{"compound": "C17H15BF2N2O2", "space_group": "P-1", "method": "r2SCAN+rVV10", "V/N [Å^3/atom]": 9.3}
{"compound": "Ag3Au2In2", "space_group": "C2/m", "method": "DFT (r2SCAN)", "density of states at the Fermi level with spin-orbit coupling [per eV per atom]": 0.28}
{"compound": "C5H5CuIN3O2", "space_group": "P21/c", "method": "r2SCAN+rVV10", "average Bader volume of Cu [Å³]": 13.9, "average Bader volume of C [Å³]": 9.3, "average Bader volume of O [Å³]": 17.9, "average Bader volume of N [Å³]": 12.5, "average Bader volume of H [Å³]": 4.9, "average Bader volume of I [Å³]": 40.8}
{"compound": "SrGaBi2", "space_group": "P4/mmm", "method": "r2SCAN+rVV10", "V/N [Å^3/atom]": 29.1}
{"compound": "LaCoB3O7", "space_group": "Cmme", "method": "r2SCAN+U", "⟨q_Bader⟩(La) [e]": 2.27, "⟨q_Bader⟩(Co) [e]": 1.39, "⟨q_Bader⟩(B) [e]": 2.43, "⟨q_Bader⟩(O) [e]": -1.56}
{"compound": "Sr3AgAl4", "space_group": "Pmmn", "method": "DFT (r2SCAN)", "4d-projected electron count per Ag site in the occupied bands": 9.8, "centre of gravity of the occupied Ag 4d states with respect to the Fermi energy [eV]": -5.43, "3p-projected electron count per Al site in the occupied bands": 2.7, "centre of gravity of the occupied Al 3p states with respect to the Fermi energy [eV]": -1.93}
{"compound": "Lu3TaO7", "space_group": "C2221", "method": "DFT (r2SCAN)", "Pugh ratio (K/G)": 1.76, "v_l [km s⁻¹]": 5.40, "shear wave velocity [km s⁻¹]": 3.07, "mean sound velocity v_m [km s⁻¹]": 3.41, "Debye temperature [K]": 435, "minimal lattice thermal conductivity (k_min) [W/mK]": 1.2}
{"compound": "La5IrGe2", "space_group": "Pnma", "method": "DFT (r2SCAN)", "total spin magnetic moment with spin-orbit coupling [μB per formula unit]": 0.22}